Calculated properties

crystal	symmetry	system	theory	result
tetragonal IrCu4Al5	P4/m, tetragonal	-	DFT (PBEsol)	bulk modulus B0 153 GPa
tetragonal GaAlN2	P4/mmm, tetragonal	-3% uniaxial strain along [100]	r2SCAN meta-GGA	E(ε) − E(0) 13.71 meV per atom; uniaxial stress σ (positive in tension) -16.68 GPa